formula; case; method; remark; result
interstitial O in amorphous InGaZnO4; at a site where it rests at charge 0 as a peroxide ion, with O bonded to In at 2.16 Å, In at 2.40 Å, and O bonded to Ga at 1.86 Å, In at 2.24 Å, Fermi level at the conduction band minimum, against ½O2; r²SCAN; "a learned potential made the glass; not checked against measurements, and a related check on crystals missed; one site in one model"; defect formation energy E^f[X^q] for q = -2 -1.30 eV
cyclo[C(CH2CH3)CH2CH2CHCH] adsorbed on Ru(10-11); -; optB88-vdW//rev-vdW-DF2; the same calculation in rev-vdW-DF2 missed its lab check; E_f (vs. CH4(g), H2(g)) 4.32 eV
CH3C(O)CHC(O)CH2O/Cu(111); -; RPBE//rev-vdW-DF2; the same calculation in rev-vdW-DF2 missed its lab check; formation energy E_f with respect to gaseous CH4, H2O and H2 8.84 eV
F interstitial in amorphous In-Ga-Zn-O (In:Ga:Zn = 2:3:1); site of a threefold-coordinated fluoride anion at charge -1, F bound to Ga at 1.91 Å and Zn at 2.02 and 2.05 Å, E_F at the bottom of the conduction band, with respect to ½F2; DD-PBE0; "a learned potential made the glass; not checked against measurements; one site in one model"; defect formation energy E^f[X^q] for q = -1 -3.82 eV
O interstitial in amorphous In-Ga-Zn-O (In:Ga:Zn = 3:2:1); at a site where it rests at charge 0 as a peroxide ion, with O bonded to In at 2.11 Å, In at 2.34 Å, In at 2.56 Å, and O bonded to In at 2.17 Å, In at 2.26 Å, In at 2.31 Å, Fermi level at the conduction band minimum, against ½O2; HSE06 (relaxed in HSE06); "a learned potential made the glass; not checked against measurements, and a related check on crystals missed; one site in one model; includes a lasting rearrangement of the glass"; "defect formation energy E^f[X^q] for q = -1 0.43 eV; defect formation energy E^f[X^q] for q = -2 -0.94 eV"
an O vacancy near the interface of orthorhombic Hf0.5Zr0.5O2(100) on amorphous SiO2; 5.7 Å into the orthorhombic Hf0.5Zr0.5O2 from interface 2, at a site bonded to 2 Hf + 1 Zr, Fermi level at the VBM of orthorhombic Hf0.5Zr0.5O2, against O2 molecules; r²SCAN; "one site in one model; the defect moves or rebonds away from this site; not checked against measurements"; E^f (q = +2) -0.98 eV
vacant N site near the junction of Si3N4 with the (111) surface of Si; 4.2 Å into the a-Si3N4 layer from interface 2, bonded to 3 Si, E_F at E_V(Si), reference: N2 molecules; HSE06; "one site in one model; includes a wider rearrangement of the stack; not converged with the cell's size; not checked against measurements"; "E^f (q = 0) 2.53 eV; E^f (q = -1) 4.19 eV"
CCH2CH2CHCHCH2CH2CH ring adsorbed on Rh(211); -; optB88-vdW//rev-vdW-DF2; the same calculation in rev-vdW-DF2 missed its lab check; E_f (vs. CH4(g), H2(g)) 5.90 eV
CH3CCH2 adsorbed on the N termination of epsilon-TaN(10-11); -; optB88-vdW//rev-vdW-DF2; the same calculation in rev-vdW-DF2 missed its lab check; E_f (vs. CH4(g), H2(g)) 1.16 eV
hole-induced peroxide defect (self-trapped holes, net charge +2) in amorphous In-Ga-Zn oxide of atomic ratio In:Ga:Zn = 5:1:3; on atoms within a few Å of an O site at the top of the valence band, originally bonded to Zn at 1.90 Å, Zn at 1.94 Å, Zn at 1.95 Å, In at 2.64 Å, Fermi level at the conduction band minimum, against the perfect film; r²SCAN; "a learned potential made the glass; not checked against measurements, and a related check on crystals missed; one site in one model"; defect formation energy E^f[X^q] for q = +2 1.91 eV
amorphous Ga2O3 containing an O_i defect; site relaxing to a peroxide at q = 0, d(O–Ga) = 1.92, 2.08 Å on the first O and 1.89, 2.10 Å on the second, E_F = E_CBM, μ_O = ½E(O2); HISS; "a learned potential made the glass; not checked against measurements, and a related check on crystals missed; one site in one model; includes a lasting rearrangement of the glass"; defect formation energy E^f[X^q] for q = -2 -2.88 eV
Ir(CH2CHCCH2)Cp adsorbed on Ir(111); -; r2SCAN+rVV10//rev-vdW-DF2; the same calculation in rev-vdW-DF2 missed its lab check; energy of formation from Ir(s), CH4(g) and H2(g) 8.47 eV
SiHI2 on Si-terminated tetragonal MoSi2(112) at an initial Si adatom coverage of 16.9 × 10¹⁴ cm⁻²; in-plane cell area 1.24 nm²; r2SCAN+rVV10//rev-vdW-DF2; "the same calculation in rev-vdW-DF2 missed its lab check on clean surfaces; the surface itself rearranges; the layer rearranges into a lower form than its reference; the layer has a lower arrangement that the search missed"; formation energy E_f with respect to gaseous HI, SiH4 and H2 -2.85 eV
SiH adsorbed on Co/Si-terminated CoSi(100); -; optB88-vdW//rev-vdW-DF2; the same calculation in rev-vdW-DF2 missed its lab check; E_f (vs. SiH4(g), H2(g)) -0.30 eV
N on O's site in amorphous In-Ga oxide (In:Ga = 2:1); at an O site originally bonded to Ga at 1.81 Å, In at 2.14 Å, In at 2.28 Å, Fermi level at the conduction band minimum, against ½N2 and ½O2; DD-PBE0; "a learned potential made the glass; not checked against measurements, and a related check on crystals missed; one site in one model"; "defect formation energy E^f[X^q] for q = +1 5.73 eV; defect formation energy E^f[X^q] for q = -1 3.76 eV"
extra O atom at an interstitial site near the amorphous HfO2/amorphous InGaZn4O7 interface; depth 1.2 Å from interface 1 into amorphous HfO2, bonded to 2 O (charge +2), to 2 Hf + 1 Zn (charge -2), E_F at VBM(a-InGaZn4O7), relative to gas-phase O2 molecules; HSE06; "one site in one model; the defect moves or rebonds away from this site; not checked against measurements"; "E^f (q = 0) 0.48 eV; E^f (q = -1) 2.67 eV"